First-principles data

[r²SCAN+rVV10//rev-vdW-DF2] reaction Ir(C2H4)2(Cp)* → Ir(C2H4)(Cp)* + C2H4* on Ir(211) precovered with 4.4 CO per nm², supercell area of 1.82 nm² (remark: this method puts whole depositions too far uphill; an adsorbate's ring lies on the surface, and has nearly left its metal): reaction energy E_rxn, non-interacting separate adsorbates = -1.21 eV
[rev-vdW-DF2//r²SCAN+rVV10] Si0.5Ge0.5(100)-(2×1), with one F on each dimer atom, etch step (*Si)GeF3 + F(g) → *Si• + GeF4(g) (F• breaking the last Ge-Si back bond, from the Ge side; once the site has reacted with 2 F2), at a site where one Ge atom starts bonded to F at 1.70, F at 1.75, F at 1.75, F at 2.28, Si at 2.37 Å, 1.22 nm² cell (remark: not checked against measurements; one random arrangement of the alloy): reaction energy at infinite separation of both reactants and products = -2.95 eV
[r²SCAN+rVV10//rev-vdW-DF2] SiFI3* → SiI3* + F* on the Si-terminated (10-11) surface of hexagonal MoSi2 (remark: not checked against measurements; the surface itself rearranges; an adsorbate has partly split): reaction energy E_rxn, non-interacting separate adsorbates = -1.03 eV
[rev-vdW-DF2//r²SCAN+rVV10] Si(100)(2×1) with two F atoms per dimer (one on each Si), etch step (*Si)2(*SiF)SiF → the surface without it + SiF2(g) (SiF2 leaving, with its neighbour's F; doped with As; As in place of a subsurface Si, two bonds from the site), cell area 1.18 nm² (remark: not checked against measurements; a state is metallic, and so sensitive to the k-mesh; for the first to leave a perfect terrace; for very heavy doping, and the dopant's effect is uncertain by about 0.1 eV): ΔE_r with products still adsorbed = 3.16 eV
[r²SCAN+rVV10] vitreous LaAlO3, reaction Al-O + CH3OH → Al-OCH3 + H-O of one molecule with one Al-O bond, at a single typical bond 1.81 Å long, where the attacked aluminum has 4 Al–O bonds and the leaving oxygen has 2 O–Al and 2 O–La bonds, the reacting one at 94°, 97° and 158° to the others (remark: this method missed its lab check on reaction energies; a learned potential made the glass; other bonds change too; the search is unsure in glasses with a metal; the attacked bond doesn't fully break): energy of the product minus that of the free molecule plus the empty glass = 1.87 eV
[HSE06-D3(BJ)//r²SCAN+rVV10] clean (001) face of ZrO2 in the monoclinic phase, etch step *ZrF3 + HF(g) → *ZrF3-F + H (on 1 F) (HF splitting its H-F bond; once the site has reacted with 3 HF), cell area 1.07 nm² (remark: not checked against measurements; other bonds change too; the product isn't quite the equation's; the surface is metastable, as it has a lower form): reaction energy ΔE_r (product relative to isolated reactants) = -0.37 eV
[RPBE//r²SCAN+rVV10] adsorbate-free rutile SnO2(110), etch step *SnCl2 + HCl(g) → *SnCl2-Cl + H (on 1 O) (HCl splitting its H-Cl bond; once the site has reacted with 2 HCl), cell area 1.29 nm² (remark: not checked against measurements; a surface atom is also pulled from its site; other bonds change too; sensitive to the slab's thickness; the product isn't quite the equation's): reaction energy ΔE_r (product relative to isolated reactants) = -1.76 eV
[RPBE//r²SCAN+rVV10] clean InP(110) surface, etch step (*Cl)(*PCl)InCl2 → the surface without it + InCl3(g) (InCl3 leaving; once the site has reacted with 3 Cl2), 1.47 nm² supercell (remark: not checked against measurements; it's only for a move to another site): ΔE_rxn before desorption of the products = 0.00 eV
[r²SCAN+rVV10//rev-vdW-DF2] dissociation of adsorbed SiBr2I to adsorbed SiBrI and Br on Sc/Si-terminated ScSi(010) (unit cell with c < a < b) (remark: not checked against measurements): reaction energy E_rxn, non-interacting separate adsorbates = -1.14 eV
[RPBE//r²SCAN+rVV10] Co(0001) surface, no adsorbates or surface termination groups, reaction OMe* + H* → MeOH (ligand's removal by adsorbed hydrogen; following MeOH → OMe* + H*), 0.84 nm² supercell (remark: not checked against measurements): energy of reaction to the separated products = 0.46 eV, energy of reaction to the adsorbed products (desorption not included) = 0.47 eV, energy required to desorb the gaseous product = -0.02 eV
[r²SCAN+rVV10//rev-vdW-DF2] reaction Cu(hfac)(vtms)* → Cu(hfac)* + vtms* on Al/Cu-terminated θ-CuAl2(101), hfac: hexafluoroacetylacetonate, vtms: vinyltrimethylsilane, SiC5H12 (remark: this method puts whole depositions too far uphill): reaction energy E_rxn, non-interacting separate adsorbates = -1.03 eV
[RPBE//rev-vdW-DF2] SiH3Cl* → SiH2Cl* + H* step on Si-terminated CoSi2(111) at a CH2CHCH2 precoverage of 6.3 nm⁻², supercell area of 1.12 nm² (remark: not checked against measurements; the surface itself rearranges; the layer rearranges into a higher form than its reference, and a lower one may exist; the search may have missed a lower arrangement of the layer): reaction energy E_rxn, non-interacting separate adsorbates = 1.20 eV
[PBE0-D3(BJ) on r²SCAN+rVV10 geometries] amorphous GeS2, reaction S-S + H2O → S-OH + H-S of one molecule with one S-S bond, lowest found in a search over such bonds (remark: the same calculation in r2SCAN+rVV10 missed its lab check on reaction energies; a learned potential made the glass): energy of the product minus that of the free molecule plus the empty glass = 0.67 eV
[rev-vdW-DF2 on r²SCAN+rVV10 geometries] vitreous Si2N2O, reaction Si-N + CH3OH → Si-OCH3 + H-N of one molecule with one Si-N bond, minimum over the sampled bonds of this type (remark: the same calculation in r2SCAN+rVV10 missed its lab check on reaction energies; a learned potential made the glass; the attacked bond doesn't fully break): energy of the product minus that of the free molecule plus the empty glass = -0.60 eV
[r²SCAN+rVV10] vitreous Na2Si2O5, reaction Si-O + HF → Si-F + H-O of one molecule with one Si-O bond, at one 1.58 Å bond picked for a low product, with the attacked Si bonded to 4 O, and the leaving O to 1 Si and 3 Na at angles of 98°, 104° and 114° to the bond (remark: this method missed its lab check on reaction energies; a learned potential made the glass; other bonds change too; the search is unsure in glasses with a metal; the molecule splits at another bond first; the attacked bond doesn't fully break): energy of the product minus that of the free molecule plus the empty glass = -1.46 eV
[r²SCAN+rVV10//rev-vdW-DF2] the reaction MoO2Cl2* + SiI3* → MoO2Cl* + SiClI3* on Si-terminated Mo5Si3(110) (remark: this method puts whole depositions too far uphill): reaction energy E_rxn, non-interacting separate adsorbates = -0.54 eV
[r²SCAN+rVV10] amorphous InGaZnO4, reaction Ga-O + NH3 → Ga-NH2 + H-O of one molecule with one Ga-O bond, at one 1.84 Å bond picked as typical, with the attacked Ga bonded to 4 O, and the leaving O to 2 Ga and 1 Zn at angles of 111° and 113° to the bond (remark: this method missed its lab check on reaction energies; a learned potential made the glass; other bonds change too; the search is unsure in glasses with a metal; the attacked bond doesn't fully break): energy of the product minus that of the free molecule plus the empty glass = 1.79 eV
[rev-vdW-DF2] the reaction Ru(Cp)* → Ru(cyclo[CCHCHCHCH])* + H* on Al/Ru-terminated RuAl(110) (remark: this method puts whole depositions too far uphill; an adsorbate's ring lies on the surface, and has nearly left its metal): reaction energy E_rxn, non-interacting separate adsorbates = -0.08 eV
[RPBE//r²SCAN+rVV10] (110) surface of germanium with every outermost atom terminated by a single hydrogen atom, etch step (*Ge)(*GeH)GeBr2 → the surface without it + GeBr2(g) (GeBr2 leaving; once the site has reacted with 1 HBr), cell area 1.36 nm² (remark: r2SCAN+rVV10 missed its lab check on desorption): reaction energy for infinitely separated products = -0.90 eV, E_des of the gaseous product = -0.13 eV
[rev-vdW-DF2] formation of CHOH* and O* from HCOOH* on the Ru(0001) slab with Cp preadsorbed at a surface density of 1.3 nm⁻², supercell area of 1.59 nm² (remark: not checked against measurements; an adsorbed state may be short-lived): reaction energy E_rxn, non-interacting separate adsorbates = -0.59 eV
[rev-vdW-DF2 on r²SCAN+rVV10 geometries] non-crystalline SiOCN with 11 atom % H (represented by Si40O40N18C10H14), reaction Si-N + CH3OH → Si-OCH3 + H-N of one molecule with one Si-N bond, minimum over the sampled bonds of this type (remark: the same calculation in r2SCAN+rVV10 missed its lab check on reaction energies; the glass is a bond-switching model): energy of the product minus that of the free molecule plus the empty glass = -1.23 eV
[RPBE//r²SCAN+rVV10] bare Pt(111), reaction Ta(NMe2)5 → Ta(NMe2)4* + NMe2* (dissociative adsorption), 1.07 nm² cell (remark: not checked against measurements; its electronic state is in doubt): ΔE_rxn from the separated reactants to the product = 1.91 eV
[RPBE//r²SCAN+rVV10] clean a-Al2O3, ligand transfer O* + MoF6 → O-MoF5* + F*, which hands F to a top Al atom (originally bonded to 3 O), 1.11 nm² supercell (remark: not checked against measurements; a halogen has also taken the site of a surface O; one patch of a glass that a learned potential made): reaction energy relative to the separated reactants, at the most favorable site found = -1.75 eV
[r²SCAN+rVV10] clean Si(001)-2×1 at an in-plane strain of +3.0%, reaction Bi (second layer) + Si (top layer) → Bi (top layer) + Si (second layer) (direct exchange between the top two layers; the two bonded atoms swap places directly, with no adatom or vacancy to help), 2.51 nm² supercell (remark: not checked against measurements; a bare dimer is flat rather than buckled in some state; on this stretched face a flat dimer may be lower): ΔE_rxn, product at the best site found = -1.42 eV
[optB88-vdW//rev-vdW-DF2] H-elimination step cyclo[C(CH3)(NCH3)N(CH3)SiH]* → cyclo[C(CH3)(NCH3)N(CH3)Si]* + H* on an Ni(111) slab (remark: not checked against measurements; a bond is so stretched that an adsorbate may be little more than its pieces): reaction energy E_rxn, non-interacting separate adsorbates = -0.60 eV
[RPBE//rev-vdW-DF2] reaction Al(acac)I2* → Al(acac)I* + I* on Al-terminated Ni2Al3(10-11), acac: acetylacetonate (remark: this method puts whole depositions too far uphill): reaction energy E_rxn, non-interacting separate adsorbates = -0.68 eV
[RPBE//r²SCAN+rVV10] AlN (10-10) surface, OH:Al = 1:1 and H:N = 1:1 in the top layer, OH on Al and H on N, reaction O-H* + Ti(NMe2)4 → O-Ti(NMe2)3* + HNMe2 (first ligand exchange), 0.93 nm² supercell (remark: not checked against measurements; other bonds change too): E_rxn (separated products vs. separated reactants) = -0.13 eV, reaction energy ΔE, separated reactants → adsorbed products (before desorption) = 0.95 eV, energy required to desorb the gaseous product = -1.08 eV
[r²SCAN+rVV10//rev-vdW-DF2] the reaction CH3C(CH3)O* → CH3C(CH2)O* + H* on W(110) (remark: not checked against measurements): reaction energy E_rxn, non-interacting separate adsorbates = -0.88 eV
[optB88-vdW//rev-vdW-DF2] CH3CH2I(ads) → C2H5(ads) + I(ads) on the Cu(111) surface (remark: not checked against measurements): reaction energy E_rxn, non-interacting separate adsorbates = -0.62 eV
[RPBE//r²SCAN+rVV10] H-covered Ge(001)-2×1, reaction SiH3(g) + H* → SiH4(g) (abstraction by a radical) at a surface Sn atom next to Ge, 2.56 nm² supercell (remark: not checked against measurements): E_rxn (separated products vs. separated reactants) = -1.26 eV, reaction energy ΔE, separated reactants → adsorbed products (before desorption) = -1.09 eV, energy required to desorb the gaseous product = -0.17 eV
[r²SCAN+rVV10] hydroxylated bixbyite In2O3(111), with 3.4 bridging OH per nm², etch step HBr(g) → Br (held as an anion, near the surface but with no covalent bond to it) + H (on 1 O) (HBr splitting its H-Br bond, starting over In and O), 1.78 nm² cell (remark: not checked against measurements): reaction energy ΔE_r (product relative to isolated reactants) = -1.90 eV, ΔE of the same dissociation, separated reactants to lowest-energy product found, bonding not necessarily as in the equation = -2.16 eV
[r²SCAN on r²SCAN+rVV10 geometries] carbon-bridged OSG (SiCOH) with bridging CH2:O = 1:3 (model Si32C16O48H32), reaction Si-C + CH3OH → Si-OCH3 + H-C of one molecule with one Si-C bond, minimum over the sampled bonds of this type (remark: the same calculation in r2SCAN+rVV10 missed its lab check on reaction energies; the glass is a bond-switching model): energy of the product minus that of the free molecule plus the empty glass = -1.00 eV